compound; space group; case; theory; remark; result; lab value
AuPtSr₂ (111); Fm3̄m; -; r2SCAN+rVV10; -; surface energy γ 0.82 J m-2; -
BaIn₂KNb₄O₁₂ (011̄8); R3̄m; -; r²SCAN; -; surface energy γ 0.76 J m-2; -
MgHf2Os; Fm-3m; -; r²SCAN; -; enthalpy of formation -0.28 eV atom⁻¹; -
Cr₂O₃; Immm; temperature: 300, grain: 20; r2SCAN+U; without scattering by spins; "maximum directional κ_L at 300 K from the r2SCAN+U phonon Boltzmann transport equation 99.44 W m-1 K-1; average κ_L at 300 K without isotope scattering (r2SCAN+U, phonon BTE) 73.00 W m-1 K-1; a-axis lattice thermal conductivity κ_lat at 300 K (r2SCAN+U, phonon BTE) 99.44 W m-1 K-1; lattice thermal conductivity along the b axis at 300 K (BTE, r2SCAN+U) 53.99 W m-1 K-1; c-axis lattice thermal conductivity at 300 K from the Boltzmann transport equation with r2SCAN+U 61.63 W m-1 K-1"; Cr2O3 (R-3c): thermal conductivity = 7.5 W/(m K) (ceramic), thermal conductivity = 33 W/(m K) (296 K, bulk)
Ba₃NbO₆; P1; start: r²SCAN; DFT (r2SCAN); -; r²SCAN bandgap before the G₀W₀ correction 1.13 eV; -
Cs4ZnP2; R-3m; -; HSE; -; enthalpy of formation -0.41 eV atom⁻¹; -
iodargyrite (AgI); -; -; r²SCAN; -; bulk elastic modulus 29 GPa; bulk modulus = 24 GPa (β)
Al₄Ge₃Os₈Si₆; C2/c; temperature: 300; HSE; -; HSE06 lattice thermal conductivity κ_lat in the c direction at 300 K from the phonon Boltzmann equation 2.09 W m-1 K-1; -
Ba₂IrO₆Pt; P3̄m1; -; GGA-PBEsol; the magnetic order is undecided; "largest atomic magnetic moment 0.17 μB; magnetization 0.00 T; absolute value of the spin polarization at E_F 0.00 %; ferromagnetic stabilization energy relative to the lowest competing magnetic order -2 meV per magnetic atom"; -
Ag₂F₈Mg; P2₁/c; wavelength: 193; HSE06 with independent particles, at long wavelengths; -; "static refractive index (HSE06, independent-particle approximation) 1.70; static birefringence Δn (HSE06, IPA) 0.283"; -
CuO₃Sm; Pnma; -; r2SCAN+U; 4f levels left out; "theoretical Kane energy at the minimum direct band gap 0.00 eV; theoretical blueshift of the optical absorption onset from the electronic band gap 0.28 eV; 589 nm birefringence 1.019; n at 589 nm 2.69"; -
B₅MoOs₄; P6̄m2; -; r²SCAN; -; enthalpy of formation -0.24 eV atom⁻¹; -
Ag₄Co₃IrO₈; R3̄m; -; r2SCAN+U; -; bulk elastic modulus 179 GPa; -
AlAuCd₂S₄ (101); I4̄2m; -; r²SCAN; -; ionization potential (IP) 5.96 eV; -
ReS₄TcTl₂; P1; -; r2SCAN+rVV10; -; "density 7.20 g/cm^3; energy above the convex hull of competing phases 22 meV per atom; atomisation energy per atom 4.54 eV atom⁻¹"; -
AgIn₂NaSe₄; R3̄m; -; r2SCAN+rVV10; -; "shear elastic modulus 27 GPa; modulus of elasticity 70 GPa"; -
AlN₆Ta₃; Ia3̄; -; r²SCAN; -; bulk elastic modulus 270 GPa; -
SrErS2; R-3m; (10-17) surface; r²SCAN; -; electron work function 2.61 eV; -
Cs₂P₇Tl (001); Cc; -; r2SCAN+rVV10; perhaps lowered by a distortion; surface energy γ 0.24 J m-2; -
Ca₂PbS₃; P3̄m1; -; r2SCAN+rVV10; -; atomic volume 24.1 Å³ per atom; -
AgCs₃; P6̄m2; -; r²SCAN; -; enthalpy of formation 0.02 eV atom⁻¹; -
Bi₂CaNa₄; R3̄m; -; HSE06+D3; -; atomic volume 27.5 Å³ per atom; -
NNbO₃Ti; C2/m; -; r2SCAN+U; -; theoretical smallest direct gap 2.15 eV; -
HgCd2ZnSe4; I-42m; -; r²SCAN; -; total magnetic moment per atom 0.00 μ_B/atom; -
AlOs₃Sc₂; P6₃/mmc; -; LDA; -; total magnetic moment per atom 0.00 μ_B/atom; -
Hg₂Mg; I4/mmm; -; GGA-PBEsol; -; "shear elastic modulus 15 GPa; modulus of elasticity 42 GPa"; -
N₅Sc₃Zr₂; C2/m; -; r²SCAN; -; atomic volume 11.6 Å³ per atom; -
Ag₃Ge₃P₆SiSn (111); I222; -; r2SCAN+rVV10; may be polar; surface energy γ 1.03 J m-2; -
IPo₅Te₄ (201̄); C2/m; -; r2SCAN+rVV10; -; surface energy γ 0.25 J m-2; -
F₈SSi; P1; -; r2SCAN+rVV10; -; atomic volume 13.5 Å³ per atom; -
RbNaAu4; F-43m; -; r²SCAN; -; polarization-dependent reflectance difference (633 nm) 0 points; -
Nb3Re; Pm-3n; -; r²SCAN; -; bulk elastic modulus 225 GPa; -